Ge₀.₈₇₅Sn₀.₁₂₅(001) 2×1 surface with spectator H adatoms away from the reaction site, its in-plane lattice fixed to that of Ge (−1.9% strain), reaction SiH2Cl2(g) → SiH2Cl* + Cl* (dissociative adsorption) at the two atoms of one dimer (bare Ge and bare Ge), cell cross-section 2.56 nm² parallel to the surface by RPBE//r²SCAN+rVV10 (remark: r2SCAN+rVV10 missed its lab check on barriers; one random arrangement of the alloy) → activation barrier (from the adsorbed state) 0.46 eV, transition-state energy (relative to the separated reactants) 0.71 eV, reverse barrier 1.32 eV, overall barrier (largest rise from any state to a later one) 0.71 eV
clean AlN(112̄0) surface, reaction Si2H6(g) → SiH3* + SiH3* (dissociative adsorption; SiH3 goes to the N atom and SiH3 to the Al atom) at two bonded surface atoms (bare Al and bare N), calculated in a cell of 1.07 square nanometers by r²SCAN+rVV10 (remark: this method missed its lab check on barriers; a higher saddle may lie on the way) → activation barrier (from the adsorbed state) 0.45 eV, transition-state energy (relative to the separated reactants) -1.31 eV, reverse barrier 0.95 eV
α-cristobalite SiO2(101) with 4.9 single silanols per nm², reaction In-O-H* + SiH3(NiPr2) → In-O-SiH3* + HNiPr2 (next cycle's ligand exchange; following O-H* + InMe3 → O-InMe2* + CH4 and then O-InMe2* + H2O → O-InMe(OH)* + CH4 and then O-InMe(OH)* + H2O → O-In(OH)2* + CH4; the grafted In is bonded to one O and one OH of the surface), 1.63 nm² cell by r²SCAN+rVV10 (remark: this method missed its lab check on barriers; a barrierless path may exist; a lower path may exist; the starting surface has a lower form) → activation barrier (from the adsorbed state) 0.05 eV, transition-state energy (relative to the separated reactants) -0.55 eV
dimer-reconstructed Si(100)-(2×1) surface with each dimer atom capped by one Br, etch step (*Si)2(*SiBr)SiBr + H(g) → (*Si)(*SiBr)SiHBr + *Si• (H• breaking the Si-Si back bond), simulation cell with a 1.18 nm² cross-section parallel to the surface by HSE06-D3(BJ)//r²SCAN+rVV10 with a CCSD(T) cluster correction (remark: this method missed its lab check on barriers; semilocal DFT tends to lower or remove radicals' barriers; the saddle may be that of another motion) → activation barrier (from the adsorbed state) 0.07 eV, transition-state energy (relative to the separated reactants) 0.04 eV, reverse barrier 0.75 eV, overall barrier (largest rise from any state to a later one) 0.07 eV